First-principles data

r2SCAN+D3(BJ) predicts that C2H8ClNOGe [P-1, #2] has an effective mass of electrons of 1.08 m₀.
r2SCAN gives Rb2CuNiCl6 (rubidium copper nickel chloride) [P-3m1, #164] (ε_biax = -1% in the (0001) plane) (remark: doubtful) a DOS spin polarization near E_F of -99.99 %.
optB86b-vdW gives the Cu-Mg compound Cu3Mg [Pm-3m, #221] (lattice parameters set to Cu3Ag values) a B_0 of 106 GPa.
PBEsol predicts that La4CuO7 [C2/m] (+1.6% uniaxial strain along [100], other dimensions held) has an average DOS within approximately ±0.4 eV of the Fermi level of 0.065 states/eV per atom, an elastic strain energy of 2.322 meV/atom and a uniaxial stress (+ tensile, − compressive) of 3.385 GPa.